When a vacant Al site paired with a F-on-O substitution (VAl–FO) in sapphire (Al2O3) (charge 0, spin 1, about C1 symmetry, nucleus: Al with 6 O at 1.84 to 2.00 Å, 1.87 Å from the atom with the most spin) is calculated with r2SCAN on HSE06 geometries (remark: the isotropic part lacks core polarization), the isotropic hyperfine parameter a for ²⁷Al is -9.78 MHz and the ²⁷Al anisotropic hyperfine constant b (A∥ = a + 2b) is 0.46 MHz.